We ran r2SCAN+rVV10 on RuNi5 (Pmmn) and found that its volume per atom is 11 Å^3/atom.